Calculated properties

Compound; Symmetry; Case; Method; Remark; Result
Al6As5N; P31m; -; DFT (r2SCAN); -; energy of formation -0.7 eV per atom
Al2Ag2Se3Te; C2, No. 5; -3% biaxial strain in the (001) plane; SCAN; -; calculated band gap 1.7 eV
Ca2N2F; C2/c, No. 15; +2% biaxial strain in the (001) plane, other dimensions held; DFT (r2SCAN); -; "density of states within about 0.2 eV of the Fermi level 0.273 states/eV per atom; energy relative to the unstrained cell 5.534 meV/atom; mean in-plane stress, positive in tension 2.882 GPa"
NiLaP; I4_1md, No. 109; -; DFT (r2SCAN); without LO-TO splitting; top optical phonon 314 cm⁻¹
Cd4SSe2Te; Pmm2, No. 25; -; TASK; -; mean electron mass 0.15 electron masses
Ca5MgGe2O2; Imm2; -; HISS; -; volume 20 Å³ per atom
ordered Mg0.25Cd0.75Se; P-43m, No. 215; on the lattice of MgCd3S4; rMGGAC; -; calculated smallest direct gap 2.744 eV
Ga2Hf5C3; R-3m, No. 166; -; optB88-vdW; -; density of states within about 0.2 eV of the Fermi level 0.245 states/eV per atom
Al2Pt; I4/mcm; -; DFT (r2SCAN); -; "density of states within about 0.4 eV of the Fermi level 0.365 states/eV per atom; Drude plasma energy (mean over directions) 7.193 eV; Drude plasma energy (in the basal plane) 7.747 eV; Drude plasma energy (along c) 5.932 eV; resistivity times mean free path, ρλ (mean over directions) 9.285 10⁻¹⁶ Ω m²; resistivity times mean free path, ρλ (in the basal plane) 8.231 10⁻¹⁶ Ω m²"
AuPtLa2; P4/mmm, No. 123; -; HISS; -; calculated band gap 0.0 eV
Be2MgSeS2; Cc, No. 9; -; hybrid DFT (HSE06); -; volume 18 Å³ per atom
TlK3F4; Pm-3m, No. 221; -; PET-MAD-S 1.6 (machine-learned potential); -; elastic Debye temperature 248.5 K